Simulation summary

| Crystal | System | Functional | Remark | Mean energy of the Sb p level in the conduction band above the valence band edge [eV] | Bottom of the Sb p level in the conduction band (above the valence band edge) [eV] | top of the Sb p level in the conduction band above the valence band edge [eV] | Occupation of the Sb p-like state in the conduction band [%] | Share on Sb of the Sb p level in the conduction band [%] |
|---|---|---|---|---|---|---|---|---|
| Sb-doped Zn₂SnO₄ (P₄₁₂₂), 12.5% Sb_Zn, 3.1×10²¹ cm⁻³ | periodic neutral impurity centers of point group 2, first coordination shell of 4 O, pristine r2SCAN lattice vectors, non-SOC calculation | HSE06 on r2SCAN geometries | not checked against measurements; its carriers are neither clearly free nor bound | 6.30 | 5.72 | 7.00 | 0.0 | 39 |